[r2SCAN+rVV10//rev-vdW-DF2] dissociation of MoO2(NH)Br* into MoO2Br* and NH* on Mo/N-terminated β-Mo2N(001) (remark: this method puts whole depositions too far uphill; the program warned about an electronic state): ΔE of reaction with adsorbates at infinite separation = 0.28 eV